HSE06 hybrid DFT run on interstitial H in loosely packed, low-density amorphous InGaZnO₄ (5.53 g/cm³), model 3 (168 atoms/cell), Fermi level at E_C, reservoir ½H₂ (remark: a learned potential made the glass; the activation energy is too high, to judge by measurements; the highest saddle's energy is only estimated) finished: E_f + E_m (lowest formation energy, long-range migration barrier), q = +1 = 0.39 eV